Simulation summary

According to DFT (PBEsol), Re2AlGaSi2 in I-4m2, #119 has an E_form of -0.46 eV per atom.

At the MS0 level, MgYRh2Ge2 in P-3m1, #164 shows an E_form of -0.86 eV per atom.

At the r2SCAN meta-GGA level, Ta3WS6 in R3, #146 (+1.6% strain applied along the [11-20] axis) shows a V/N of 17.6 Å³/atom.

At the rVV10 level, C22H24Se4 in P-1, #2 (keeping the C22H24S4 lattice) (remark: without LO-TO splitting) shows a highest phonon wavenumber at q = 0 (without LO–TO splitting) of 3131 1/cm.